r2SCAN+rVV10 with HSE06 band edges gives a Sb-on-Al antisite (SbAl) in tetragonal ordered Ga0.5Al0.5Sb (P-4m2) (growth conditions giving the lowest defect formation energy) (remark: further charges may be stable) an energy of formation for net charge +2 with the electron chemical potential at the VBM of 0.47 eV, an energy of formation for net charge +1 with the electron chemical potential at the VBM of 0.85 eV, an energy of formation for net charge 0 with the electron chemical potential at the VBM of 1.78 eV and an energy of formation for net charge -2 with the electron chemical potential at the VBM of 4.39 eV. r2SCAN with HSE06 band edges predicts that a substitutional Mn impurity at the Sc site (MnSc) in cubic Sc3Ga5O12 (Ia-3d) (growth conditions giving the lowest defect formation energy) (remark: further charges may be stable) has an energy of formation for net charge +4 with the electron chemical potential at the VBM of -0.13 eV, an energy of formation for net charge +2 with the electron chemical potential at the VBM of -0.63 eV and an energy of formation for net charge 0 with the electron chemical potential at the VBM of 1.32 eV. r2SCAN with HSE06 band edges predicts that a substitutional Cr impurity at the Sc site (Cr_Sc) in monoclinic ScVO2(SeO3)2 (P21/c) (growth conditions giving the lowest defect formation energy) has an energy of formation for net charge +2 with the electron chemical potential at the VBM of -0.25 eV and an energy of formation for net charge +1 with the electron chemical potential at the VBM of -0.13 eV. r2SCAN with HSE06 band edges gives a substitutional La impurity at the Ba site (LaBa) in cubic barium zirconate (Pm-3m) (growth conditions giving the lowest defect formation energy) (remark: further charges may be stable) an energy of formation for net charge +1 with the electron chemical potential at the VBM of -3.73 eV. r2SCAN with HSE06 band edges gives interstitial Zn (Zn_i) in orthorhombic ordered Mg0.75Zn0.25O (Cmmm) (growth conditions giving the lowest defect formation energy) (remark: further charges may be stable) an energy of formation for net charge +2 with the electron chemical potential at the VBM of -1.00 eV. r2SCAN with HSE06 band edges predicts that interstitial Sn (Sn_i) in cassiterite (tin dioxide) (growth conditions giving the lowest defect formation energy) (remark: further charges may be stable) has an energy of formation for net charge +3 with the electron chemical potential at the VBM of -2.67 eV and an energy of formation for net charge +2 with the electron chemical potential at the VBM of 0.04 eV. r2SCAN with HSE06 band edges gives a substitutional Se impurity at the O site (SeO) in anatase titanium dioxide (growth conditions giving the lowest defect formation energy) (remark: further charges may be stable) an energy of formation for net charge +4 with the electron chemical potential at the VBM of -6.52 eV, an energy of formation for net charge +2 with the electron chemical potential at the VBM of -2.08 eV and an energy of formation for net charge +1 with the electron chemical potential at the VBM of 0.88 eV. r2SCAN with HSE06 band edges predicts that interstitial N in BaZrN2 (P4/nmm) (in the growth that favours it most) (remark: further charges may be stable) has an energy of formation for net charge +3 with the electron chemical potential at the VBM of 1.04 eV, an energy of formation for net charge +2 with the electron chemical potential at the VBM of 1.08 eV and an energy of formation for net charge +1 with the electron chemical potential at the VBM of 1.28 eV.